First-principles data

intermetallic ZrPtGa2(001) surface (Pnma) (thickness t = 14.8 Å) was studied in r²SCAN+SOC, where its density of electronic states g(E) within roughly 0.2 eV on either side of the Fermi level equals 0.424 states/eV per atom.
The (111) surface of AuAg3In8 (Pm-3m) (3.8 Å film) was studied in r²SCAN+SOC (remark: doubtful), where its density of electronic states g(E) within roughly 0.2 eV on either side of the Fermi level equals 0.533 states/eV per atom.
Within r2SCAN, a (001)-oriented surface of chromium arsenide Cr2As (P4/nmm) (thickness t = 18.7 Å) is found to have a density of electronic states g(E) within roughly 0.2 eV on either side of the Fermi level of 0.957 states/eV per atom, an electron spin polarization in an energy window around E_F of 56.54 % and a maximum local spin moment of 3.875 Bohr magnetons.
The (110) surface of Mo8Cr (I4/mmm) (13.1 Å film) was studied in MS1, where its density of electronic states g(E) within roughly 0.2 eV on either side of the Fermi level equals 0.728 states/eV per atom.
A (100)-oriented surface of hafnium selenide Hf3Se (I-4) (thickness t = 10.8 Å) was studied in MVS, where its density of electronic states g(E) within roughly 0.2 eV on either side of the Fermi level equals 0.741 states/eV per atom.
Within PBEsol, a (10-10)-oriented surface of tantalum cobalt silicide Ta2Co3Si (P63/mmc) (thickness t = 8.3 Å) is found to have a density of electronic states g(E) within roughly 0.2 eV on either side of the Fermi level of 1.117 states/eV per atom.
Within PBEsol, intermetallic ZnAl(100) surface (P4/nmm) (thickness t = 7.0 Å) (remark: doubtful) is found to have a density of electronic states g(E) within roughly 0.2 eV on either side of the Fermi level of 0.415 states/eV per atom.
PdAg (P-6m2) was studied in PBEsol, where its density of electronic states g(E) within roughly 0.2 eV on either side of the Fermi level equals 0.472 states/eV per atom and its Fermi velocity averaged over the Fermi surface equals 6.589 10⁵ m/s.
The (100) surface of TaNi7As2 (I4/mmm) (3.7 Å film) was studied in r2SCAN, where its density of electronic states g(E) within roughly 0.2 eV on either side of the Fermi level equals 0.610 states/eV per atom.
A (100)-oriented film of intermetallic CaIrSn (slab thickness of about 11 Å, surface indexed in the ordered cell) was studied in WC, where its density of electronic states g(E) within roughly 0.2 eV on either side of the Fermi level equals 0.601 states/eV per atom.
Within TM, intermetallic TiV5 (Cmmm) is found to have a density of electronic states g(E) within roughly 0.2 eV on either side of the Fermi level of 1.698 states/eV per atom.
Within HISS, intermetallic Co2Pt2Cu3 (C2/m) is found to have a density of electronic states g(E) within roughly 0.2 eV on either side of the Fermi level of 0.246 states/eV per atom, an electron spin polarization in an energy window around E_F of -9.19 % and a maximum local spin moment of 2.484 Bohr magnetons.
Within HISS, intermetallic Zr2AgAl2(100) surface (P4/mbm) (thickness t = 13.2 Å) is found to have a density of electronic states g(E) within roughly 0.2 eV on either side of the Fermi level of 0.364 states/eV per atom.
A (001)-oriented film of intermetallic Y5Ir2 (≈7 Å thick, Ir → Co substitution at the outermost Ir sites) was studied in r2SCAN, where its density of electronic states g(E) within roughly 0.2 eV on either side of the Fermi level equals 1.032 states/eV per atom.
A (001)-oriented surface of titanium niobium silicide Ti2NbSi6 (C222) (thickness t = 13.1 Å) was studied in rev-vdW-DF2, where its density of electronic states g(E) within roughly 0.2 eV on either side of the Fermi level equals 0.567 states/eV per atom.
Within r²SCAN+SOC, Mg5PdAg4 (P4/mmm) is found to have a density of electronic states g(E) within roughly 0.2 eV on either side of the Fermi level of 0.296 states/eV per atom.